| compound | case | functional | remark | result |
|---|---|---|---|---|
| bare CoSi2(111), ending in a Si-Co-Si trilayer | ordered monolayer of the amine C18H39N (R-NH2 → RNH2*, R = octadecyl), surface density 5.47 molecules per nm², 2 in each cell | r2SCAN+rVV10 on rev-vdW-DF2 geometries | this kind of calculation missed its lab check; such changes were mostly too negative; not every molecule is bonded to the surface | ΔΦ -3.10 eV |
| 4H-SiC(0001) slab whose top Si atoms each carry one OH | ordered monolayer of the aminosilane C16H37NSi (O-H* + R-SiMe2(NMe2) → O-SiMe2R* + HNMe2, R = dodecyl), surface density 2.44 molecules per nm², 1 in each cell | BEEF-vdW on rev-vdW-DF2 geometries | this kind of calculation missed its lab check; on the hexagonally stacked one of this polytype's two terraces; such changes were mostly too negative; the uncoated slab has two close forms, which differ in work function | coating-induced work function change Δφ from the vacuum level shift under flat-band conditions -0.18 eV |
| bare MgO(100) | ordered monolayer of the amine C8H19N (R-NH2 → RNH2*, R = octyl), 3.79 molecules per nm², 1 per cell | BEEF-vdW on rev-vdW-DF2 geometries | this kind of calculation missed its lab check; such changes were mostly too negative | coating-induced work function change Δφ from the vacuum level shift under flat-band conditions -1.37 eV |
| bare Cu(100) | ordered monolayer of the thiol C11H22S (R-SH → RS* + ½ H2, R = undec-10-enyl), 4.51 molecules per nm², 2 per cell | r2SCAN+rVV10 on rev-vdW-DF2 geometries | this kind of calculation missed its lab check; without the metal adatoms that real thiolates bind; such changes were mostly too negative | ΔΦ -1.60 eV |
| unpassivated (10-10) face of wurtzite ZnO | ordered monolayer of the carboxylic acid C7HF5O2 (R-COOH → RCOO* + H*, R = pentafluorophenyl, H* on a surface anion), surface density 2.98 molecules per nm², 1 in each cell | optB88-vdW on rev-vdW-DF2 geometries | this kind of calculation missed its lab check; such changes were mostly too negative | coating-induced work function change Δφ from the vacuum level shift under flat-band conditions 0.07 eV |
| bare Au(111) substrate | ordered monolayer of the alkyne C12H5F17 (R-C≡CH → RCC* + ½ H2, R = 1H,1H,2H,2H-perfluorodecyl), surface density 3.43 molecules per nm², 1 in each cell | optB88-vdW on rev-vdW-DF2 geometries | this kind of calculation missed its lab check; such changes were mostly too negative; noisy by about 0.05 eV; without the herringbone reconstruction | ΔΦ -0.35 eV |
| bare Ni(111) substrate | ordered monolayer of the carboxylic acid C13H10O2 (R-COOH → RCOO* + ½ H2, R = biphenyl-4-yl), surface density 3.21 molecules per nm², 1 in each cell | optB88-vdW on rev-vdW-DF2 geometries | this kind of calculation missed its lab check; such changes were mostly too negative; noisy by about 0.05 eV | ΔΦ -1.24 eV |
| bare Al(111) substrate | ordered monolayer of the phosphonic acid C6H6F9O3P (R-PO(OH)2 → RPO3H* + ½ H2, R = 1H,1H,2H,2H-perfluorohexyl), surface density 2.9 molecules per nm², 1 in each cell | BEEF-vdW on rev-vdW-DF2 geometries | this kind of calculation missed its lab check; such changes were mostly too negative; a thicker slab binds a little more weakly | ΔΦ -0.32 eV |
| bare Ag(111) substrate | ordered monolayer of the phosphonic acid C2H7O3P (R-PO(OH)2 → RPO3H* + ½ H2, R = ethyl), surface density 4.63 molecules per nm², 1 in each cell | optB88-vdW on rev-vdW-DF2 geometries | this kind of calculation missed its lab check; such changes were mostly too negative; noisy by about 0.05 eV | ΔΦ -0.80 eV |
| pristine (10-10) face of GaN | ordered monolayer of the thiol C6HF5S (R-SH → RS* + H*, R = pentafluorophenyl, H* on a surface anion), surface density 2.43 molecules per nm², 2 in each cell | optB88-vdW on rev-vdW-DF2 geometries | this kind of calculation missed its lab check; such changes were mostly too negative | coating-induced work function change Δφ from the vacuum level shift under flat-band conditions 0.41 eV |
| bare monoclinic ZrO2(-111) substrate | ordered monolayer of the thiol C12H23F3S (R-SH → RS* + H*, R = 12,12,12-trifluorododecyl, H* on a surface anion), surface density 4.51 molecules per nm², 2 in each cell | optB88-vdW on rev-vdW-DF2 geometries | this kind of calculation missed its lab check; such changes were mostly too negative; protons moved, so the layer isn't quite the equation's product | coating-induced work function change Δφ from the vacuum level shift under flat-band conditions 0.88 eV |
| bare TiN(100) | ordered monolayer of the phosphonic acid C7H9O3P (R-PO(OH)2 → RPO3H* + ½ H2, R = benzyl), 3.2 molecules per nm², 2 per cell | rev-vdW-DF2 | this kind of calculation missed its lab check; such changes were mostly too negative | ΔΦ 0.45 eV |
| hydroxylated m-HfO2(-111) (terminal OH: 2.3 per nm², bridging OH: 2.3 per nm²) | ordered monolayer of the aminosilane C14H16F17NSi (O-H* + R-SiMe2(NMe2) → O-SiMe2R* + HNMe2, R = 1H,1H,2H,2H-perfluorodecyl), surface density 2.29 molecules per nm², 1 in each cell | r2SCAN+rVV10 on rev-vdW-DF2 geometries | this kind of calculation missed its lab check; such changes were mostly too negative | coating-induced work function change Δφ from the vacuum level shift under flat-band conditions 0.86 eV |
| pristine (110) face of RuAl | ordered monolayer of the phosphonic acid C6H6F9O3P (R-PO(OH)2 → RPO3H* + ½ H2, R = 1H,1H,2H,2H-perfluorohexyl), surface density 2.66 molecules per nm², 1 in each cell | BEEF-vdW on rev-vdW-DF2 geometries | this kind of calculation missed its lab check; r2SCAN+rVV10's magnetism here may be an artefact; such changes were mostly too negative | ΔΦ 0.02 eV |
| bare β-Ga2O3(010) | ordered monolayer of the phosphonic acid C4H11O3P (R-PO(OH)2 → RPO3H* + H*, R = butyl, H* on a surface anion), 1.46 molecules per nm², 1 per cell | BEEF-vdW on rev-vdW-DF2 geometries | this kind of calculation missed its lab check; such changes were mostly too negative; protons moved, so the layer isn't quite the equation's product | coating-induced work function change Δφ from the vacuum level shift under flat-band conditions -0.41 eV |
| bare Ir(111) substrate | ordered monolayer of the thiol C12H23F3S (R-SH → RS* + ½ H2, R = 12,12,12-trifluorododecyl), surface density 3.93 molecules per nm², 1 in each cell | BEEF-vdW on rev-vdW-DF2 geometries | this kind of calculation missed its lab check; such changes were mostly too negative | ΔΦ -0.68 eV |
| bare tetragonal SrTiO3(001), TiO2-ended | ordered monolayer of the amine C18H39N (R-NH2 → RNH2*, R = octadecyl), surface density 4.95 molecules per nm², 3 in each cell | optB88-vdW on rev-vdW-DF2 geometries | this kind of calculation missed its lab check; such changes were mostly too negative | coating-induced work function change Δφ from the vacuum level shift under flat-band conditions -2.68 eV |
| bare Co(0001) substrate | ordered monolayer of the phosphonic acid C6H6F9O3P (R-PO(OH)2 → RPO3H* + ½ H2, R = 1H,1H,2H,2H-perfluorohexyl), surface density 3.17 molecules per nm², 1 in each cell | optB88-vdW on rev-vdW-DF2 geometries | this kind of calculation missed its lab check; such changes were mostly too negative; noisy by about 0.05 eV | ΔΦ -0.16 eV |
| unpassivated (110) face of rutile-structured TiO2 | ordered monolayer of C6H6O (R-OH → RO* + H*, R = phenyl, H* on a surface anion), surface density 3.49 molecules per nm², 2 in each cell | r2SCAN+rVV10 on rev-vdW-DF2 geometries | this kind of calculation missed its lab check; sensitive to the slab's thickness; such changes were mostly too negative | coating-induced work function change Δφ from the vacuum level shift under flat-band conditions -1.00 eV |
| bare Ti(0001) | ordered monolayer of the amine C8H19N (R-NH2 → RNH2*, R = octyl), 3.85 molecules per nm², 2 per cell | optB88-vdW on rev-vdW-DF2 geometries | this kind of calculation missed its lab check; r2SCAN+rVV10's magnetism here may be an artefact; such changes were mostly too negative; noisy by about 0.05 eV; without spin, though the layer may be magnetic | ΔΦ -2.43 eV |
| bare hexagonal La2O3(0001) | ordered monolayer of the alcohol C4H10O (R-OH → RO* + H*, R = butyl, H* on a surface anion), 2.99 molecules per nm², 2 per cell | BEEF-vdW on rev-vdW-DF2 geometries | this kind of calculation missed its lab check; such changes were mostly too negative; includes a rearrangement of the surface | coating-induced work function change Δφ from the vacuum level shift under flat-band conditions -1.01 eV |
| bare Pt(111) substrate | ordered monolayer of the thiol C11H24OS (R-SH → RS* + ½ H2, R = 11-hydroxyundecyl), surface density 5 molecules per nm², 1 in each cell | BEEF-vdW on rev-vdW-DF2 geometries | this kind of calculation missed its lab check; such changes were mostly too negative | ΔΦ -1.88 eV |
| clean tetragonal W2N(001) with the β-Mo2N structure | ordered monolayer of the thiol C8H18S (R-SH → RS* + ½ H2, R = octyl), surface density 3.64 molecules per nm², 2 in each cell | BEEF-vdW on rev-vdW-DF2 geometries | this kind of calculation missed its lab check; such changes were mostly too negative | ΔΦ -0.76 eV |
| bare Pd(111) substrate | ordered monolayer of the phosphonic acid C8H19O3P (R-PO(OH)2 → RPO3H* + ½ H2, R = octyl), surface density 3.81 molecules per nm², 1 in each cell | BEEF-vdW on rev-vdW-DF2 geometries | this kind of calculation missed its lab check; r2SCAN+rVV10's magnetism here may be an artefact; such changes were mostly too negative; without spin, though the layer may be magnetic | ΔΦ -0.97 eV |